Calculations on HfSi$_{2}$O$_{6}$ (C2/c) with DFT-r2SCAN yield a lattice thermal conductivity in its best direction at 300 K by the Boltzmann equation in r2SCAN of 13.63 W/(m K).

With DFT-HSE06, we obtain for Ba3Ge6O9N4 (P3) a calculated band gap of 4.76 eV.

With r2SCAN+rVV10, we obtain for CrO(PO$_{4}$) (P4/n) a volume of 10.9 Å³/atom.

Calculations on CuAu-I-type platinum manganese with DFT-r2SCAN yield an energy of formation of -0.76 eV/atom.